r²SCAN run on tetragonal Y4ScMg3 in P4/mmm finished: field gradient Vzz (Sc) = 1.56 ×10²¹ V/m², field gradient's asymmetry (Sc) = 0.00, quadrupole coupling size (Sc) = 8.27 MHz, highest NQR line (Sc) = 1.77 MHz
r2SCAN with spin–orbit coupling run on tetragonal TiVMn2 in P4/mmm finished: magnetic anisotropy constant = -0.028 MJ/m³, magnetic anisotropy energy = -0.0032 meV per magnetic atom
r²SCAN run on trigonal K3NaHg2F9 in P-3m1 finished: field gradient Vzz (Hg) = 0.97 ×10²¹ V/m², field gradient's asymmetry (Hg) = 0.00
r2SCAN with HSE06 band edges run on perovskite YScO3, Mn_Sc, defect formation energy minimized over growth conditions (remark: further charges may be stable) finished: formation energy with Fermi level in mid gap = 0.37 eV
r²SCAN run on RbLu(SO4)2 in P2/c, at 300 K finished: frequency below which heat is carried in 100 nm grains (90%) = 204 cm-1
r²SCAN run on monoclinic AgGe2As3 in Cc finished: rms displacement along one axis at 0 K (Ag) = 0.048 Å, rms displacement along one axis at 0 K (Ge) = 0.043 Å, rms displacement along one axis at 0 K (As) = 0.043 Å
HSE06 run on CuIn0.125B0.875S2 in I-42d, random alloy finished: computed gap bowing = 0.28 eV
r2SCAN with HSE06 band edges run on cubic Ba2TiSnO6 in Fm-3m, Ti_Sn (remark: further charges may be stable) finished: transition level above valence band (+2/0) = 0.71 eV
DD-RSH-CAM run on BiRhS in P213, Bi vacancy finished: transition level above valence band (+1/0) = 0.20 eV, transition level below conduction band (+1/0) = 0.55 eV
r2SCAN+rVV10 run on monoclinic AuTeBr in P2_1/c finished: field gradient Vzz (Au) = 18.2 ×10²¹ V/m², field gradient's asymmetry (Au) = 0.29, quadrupole coupling size (Au) = 241 MHz, highest NQR line (Au) = 122 MHz
r2SCAN with spin–orbit coupling run on RuBi4I2 in I4/m (remark: The undoped crystal's own electrons and holes change the coefficient by 10 μV/K or more up to 10¹⁹ per cm³ at 600 K and up to 10²⁰ at 900 K, and the second set's often at heavier doping and lower temperature too. Those values, of which some even have their sign reversed, hang on the gap, and on giving electrons and holes the same relaxation time. r2SCAN usually makes a gap too narrow. HSE06 gives these bands a gap of 0.83 eV) finished: undoped Seebeck coefficient (a, 300 K) = -647 μV/K, undoped Seebeck coefficient (c, 300 K) = -499 μV/K
r²SCAN run on Y2Rh3IrSi4 in P-4m2, 193Ir Mössbauer spectrum finished: quadrupole splitting (Ir) = -0.39 mm/s, field gradient Vzz (Ir) = -2.54 ×10²¹ V/m², field gradient's asymmetry (Ir) = 0.00
r²SCAN run on orthorhombic Y3Au2Zn2Si4 in Immm, Mössbauer hyperfine parameters of 197Au finished: quadrupole splitting (Au) = 1.69 mm/s, field gradient Vzz (Au) = 15.8 ×10²¹ V/m², field gradient's asymmetry (Au) = 0.30
r2SCAN with spin–orbit coupling run on trigonal Bi4GeSe7 in P-3m1, conduction electrons (remark: The undoped crystal's own electrons and holes change the coefficient by 10 μV/K or more up to 10¹⁸ per cm³ at 300 K, up to 10¹⁹ at 600 K and up to 10¹⁹ at 900 K, and the second set's often at heavier doping and lower temperature too. Those values hang on the gap, and on giving electrons and holes the same relaxation time. r2SCAN usually makes a gap too narrow. HSE06 gives these bands a gap of 0.23 eV) finished: Seebeck coefficient at 900 K (doping 1e+18 per cm³) = -49 μV/K
HSE06 run on c-Si, H_i–F_i complex finished: net spin moment (charge 0) = 0 μB
r²SCAN run on hexagonal Sc4AuGaC2 in P-6m2, Mössbauer hyperfine parameters of 197Au finished: quadrupole splitting (Au) = 2.29 mm/s, field gradient Vzz (Au) = 21.6 ×10²¹ V/m², field gradient's asymmetry (Au) = 0.00